formula  symmetry  system  functional  remark  result  experimental value
Pd5Ag7  C2/m  (100) surface, 12.9 Å film  r²SCAN  -  surface energy σ 1.3 J m⁻²  -
Cu2O  P43212  (100) surface, 3.7 Å film  r2SCAN+D3(BJ)-ATM  doubtful: a label or description may not fit the structure that was computed  EA 4.9 eV  Cu2O (cuprite, Pn-3m): electron affinity 3.3 eV (approximate)
monoclinic Ga$_{4}$Au$_{2}$Sr$_{3}$  C2/m, no. 12  (010) facet, 9.0 Å thick film  HSEsol  -  E$_{vac}$ − E$_{F}$ 3.3 eV  -
tetragonal Ga$_{2}$TiZr$_{2}$  P4/mbm, no. 127  (100) facet, 3.5 Å thick film  r2SCAN+D3(BJ)-ATM  -  E$_{vac}$ − E$_{F}$ 3.9 eV  -